Simulation summary

compound, space group, case, functional, surface energy [J/m²]
CaMgF₄ (221̄) surface, C2/c, -, r2SCAN, 0.7
Bi2MgSnO6, P21/c, (110) surface, r2SCAN, 0.9
Ba₃Ru₂O₉ (101̄4) surface, R3̄m, -, r2SCAN, 0.4
GdCo₂Si₂ (104) surface, I4/mmm, -, r2SCAN, 1.8
Zr₁₅WO₃₂ (21̄0) surface, P1, -, r2SCAN, 1.3
Y2AgHg, Fm-3m, (331) surface, r2SCAN, 1.1
LiThCu₄ (100) surface, F4̄3m, -, r2SCAN, 1.3
CdTi₄N₃ (101̄1) surface, P6₃/mmc, -, LDA, 2.2
In₄PbBi₃ (310) surface, I4/mcm, -, r2SCAN+rVV10, 0.5
BaNi₃As₂ (001) surface, C2/m, spin-paired calculation, r2SCAN, 0.7
AlTi₃N₄ (100) surface, Pm3̄m, -, r2SCAN, 1.4
Zr₂AlSi₂ (011) surface, Immm, -, r2SCAN, 1.5
CoAl₄ (011) surface, Imma, spin-paired calculation, r2SCAN, 1.4
BaPd₂Sb₂ (105) surface, I4/mmm, -, r2SCAN, 0.6
beta-HgB₄O₇ (110) surface, -, -, r2SCAN, 0.8
Ca₂PbN (101̄0) surface, P6₃/mmc, -, r2SCAN, 0.6